First-principles data

crystal & symmetry & theory & remark & mean electronic dielectric constant ε$_{∞}$ & long-wavelength index of refraction (isotropic average) \\
\hline
MgSiSb2 & Pna21 & DFT (PBEsol) & doubtful & 12.77 & 3.573 \\